At the DFT (PBEsol) level, Al₂Ga₄P₃As₃ in P3m1 (+1% [112̄0] uniaxial strain, lateral dimensions fixed) shows a mh* (harmonic average over directions) of 0.220 m_0, a strain energy Es of 0.853 meV atom⁻¹ and a uniaxial stress σ (positive in tension) of 1.395 GPa.